DFT results

compound	space group	system	method	remark	result
monoclinic Ti8C2N3	C2/m	-0.75% biaxial strain in the (001) plane	GFN1-xTB (tight binding)	-	E(ε) − E(0) 1.114 meV/atom; mean in-plane stress (negative in compression) -2.626 GPa
PtPd2Au	P4/mmm	+3% biaxial strain in the (001) plane	rMS-RPBEl	doubtful	E(ε) − E(0) 9.689 meV/atom
BeMn3Te4	P-4m2	+2.25% uniaxial strain along [110], other dimensions held	SevenNet-l3i5 (machine-learned potential)	-	E(ε) − E(0) 2.407 meV/atom; uniaxial stress σ (positive in tension) 1.146 GPa
tetragonal ordered CuGa0.5Al0.5S2	I-4	+3% uniaxial strain along [110]	SevenNet-0+D3(BJ) (machine-learned potential)	-	E(ε) − E(0) 3.970 meV/atom; uniaxial stress σ (positive in tension) 2.349 GPa